Simulation summary

reaction Ir(EtCp)(cod)* → Ir(cyclo[CCH2CH2CHCHCH2CH2CH])(EtCp)* + H* on Ir(111) precovered with 5.6 CO per nm², 1.61 nm² cell, cod: 1,5-cyclooctadiene; RPBE//rev-vdW-DF2 (remark: the barrier may be too high, as the path starts above the reactants' lowest state; the reactant is unbound in this method, so this means little); activation barrier from the adsorbed reactant: 2.14 eV
the reaction Rh(acac)(cod)* → Rh(acac)* + cod* on Rh(111) precovered with 5.7 NH per nm², 1.57 nm² cell, acac: acetylacetonate, cod: 1,5-cyclooctadiene; optB88-vdW//rev-vdW-DF2 (remark: the same calculation in rev-vdW-DF2 missed its lab check on clean surfaces' barriers; only an estimate, as no saddle converged); activation barrier from the adsorbed reactant: 1.91 eV
reaction (CH3)2NNH2* → N(CH3)2* + NH2* on Ru(0001) precovered with 1.3 hfac per nm², 1.59 nm² cell, hfac: hexafluoroacetylacetonate; r2SCAN+rVV10//rev-vdW-DF2 (remark: the same calculation in rev-vdW-DF2 missed its lab check on clean surfaces' barriers); activation barrier from the adsorbed reactant: 0.68 eV
splitting of surface-bound Ru(CH3C(CH2)CH3)Cl(CO)3 into RuCl(CO)3 and CH3C(CH2)CH3 adsorbates on the aluminum/ruthenium-terminated (110) face of RuAl; r2SCAN+rVV10//rev-vdW-DF2 (remark: the same calculation in rev-vdW-DF2 missed its lab check; a ligand is bound by another atom than usual; the barrier may be far too high, as the path may not begin at the reactant's lowest pose; the slab's lower magnetic state isn't used); activation barrier from the adsorbed reactant: 1.54 eV
CH3CH2OH* → CH3CH2O* + H* on Mo(110) precovered with 4.5 N(CH3)2/nm², in-plane cell area 1.12 nm²; optB88-vdW//rev-vdW-DF2 (remark: the same calculation in rev-vdW-DF2 missed its lab check on clean surfaces' barriers; the layer rearranges into a higher form than its reference, and a lower one may exist); activation barrier from the adsorbed reactant: 0.29 eV; reverse activation barrier from the separately adsorbed products: 1.89 eV
CH3CH(CH3)NCHCH* → CH3CH(CH3)N* + C2H2* on Al-terminated Ni2Al3(10-11); optB88-vdW//rev-vdW-DF2 (remark: the same calculation in rev-vdW-DF2 missed its lab check); activation barrier from the adsorbed reactant: 1.27 eV